First-principles data

HSE06 predicts that Tc on Mg's site in MgO in Fm-3m (charge +2, spin 3/2, about Oh symmetry, nucleus: Mg with 6 O at 2.05 to 2.15 Å, 3.04 Å from the atom with the most spin, mean of 12 alike) has a ²⁵Mg nuclear quadrupole coupling constant of -2.13 MHz, a quadrupolar asymmetry parameter ηQ of 0.28, a N↑ − N↓ in the atom's Voronoi cell of 0.002 electrons and a local s-channel spin population (PAW-sphere projection) of 0.001 electrons.